Computed values

HSE12s predicts that the (010) surface of Nb3WMo6 (P21/m) (6.7 Å film) has a DOS within ~0.2 eV of EF of 0.811 states/eV per atom.